Computed values

Formula	Space group	Case	Method	Magnetic moment of Si [μB]
cobalt metal (Co)	Fm3̄m	Si impurity on the (111) surface, unreconstructed, with the B step (close-packed, with a triangular microfacet), on the vicinal (332) surface with terraces 11.3 Å wide, one Si per 7.3 Å of step, with Si in place of a step-edge Co atom	PBEsol	0.1